Computed values

| Formula | Case | Functional | H-N distance at the transition state (a bond that the reaction forms) [Å] | Sn-N distance at the transition state (a bond that the reaction forms) [Å] | N-H distance at the transition state (a bond that the reaction breaks) [Å] | Sn-N distance at the transition state (a bond that the reaction breaks) [Å] | Lower bound on the transition state's imaginary frequency [cm-1] |
|---|---|---|---|---|---|---|---|
| β-Si3N4(0001) surface with 6.0 NH2/nm² and 6.0 NH/nm² | reaction N-H* + SnMe(NMe2)3 → N-SnMe(NMe2)2* + HNMe2 (first ligand exchange), slab area 1.50 nm² per cell | r2SCAN+rVV10 | 1.27 | 2.38 | 1.34 | 2.24 | 1118 |